Simulation summary

At the DFT-HSE06 level, Ag$_{i}$ in wurtzite GaN (charge +2, spin 1/2, about Cs symmetry, nucleus: Ag with 5 N at 2.07 to 2.45 Å and 5 Ga at 2.35 to 2.57 Å, part of the defect, 2.07 Å from the atom with the most spin) (remark: transition-metal guests' couplings missed their lab check; the orbital term is left out, and may be large) shows a principal value of A(¹⁰⁷Ag) closest to zero of -9.12 MHz, a second-strongest principal component of the silver-107 hyperfine interaction of -10.4 MHz, a ¹⁰⁷Ag A-tensor principal component (largest in magnitude) of -58.4 MHz and a core-polarization part of the isotropic ¹⁰⁷Ag hyperfine coupling of 3.46 MHz.